Simulation summary

r2SCAN meta-GGA predicts that a Ge dangling bond with three Ge back-bonds in the near-interface region of Ge(001) covered by Al2O3 (0.7 Å into the Ge from interface 1, the upper (001) face of Ge against Al2O3, total charge +1, reaction: Ge-H → bare Ge + H in a nearby bond) (remark: one path at one site in one model; the bonds that change differ from those named; an end point may not be fully relaxed; more than one step, with one saddle converged; not checked against measurements) has an energy of the transition state relative to the neutral passivated site alone and a hole at the valence edge of Ge of 1.03 eV.